DFT results

| formula | system | theory | remark | result |
|---|---|---|---|---|
| CuAu-type GaInAs2 | P at an interstitial site (P_i), ordered phase of the alloy, lowest-energy point on the hopping path | hybrid DFT (HSE06) | a rival form or path lies close; not checked against measurements | Ω_rel for q = +1 with EF at the valence-band maximum 26.8 Å^3; V_rel (q = +1, EF = CBM) 43.5 Å^3 |
| theta-alumina | Si substituting for Al (Si_Al), most stable geometry for each charge state | DD-r2SCAN | not checked against measurements | Ω_rel for q = +1 with EF at the valence-band maximum -1.7 Å^3; V_rel (q = +1, EF = CBM) 5.5 Å^3; linear strain dependence of the formation energy under in-plane biaxial tension on (001), defect charge +1, Fermi level pinned at the valence band edge 17 meV/%; ∂E_form/∂ε for [100] uniaxial loading with free lateral relaxation, tensile strain positive, charge +1, Fermi energy at the VBM -8 meV/% |